First-principles data

Q: What does GW (G0W0@HSE06) give for CuNCO [P2_1/m] ((001) plane strained biaxially by +0.75%)?
A: The calculated smallest direct gap is 5.312 eV.

Q: What does HSE12 give for In5Ga2As7 [R3m]?
A: The calculated smallest direct gap is 0.614 eV.

Task: estimate the hybrid DFT (HSE06) result for Li2HgSiSeTe3 [P1].
Answer: calculated smallest direct gap 1.679 eV

Q: What does vdW-DF give for CSe2 [P42/mnm]?
A: The calculated smallest direct gap is 2.602 eV.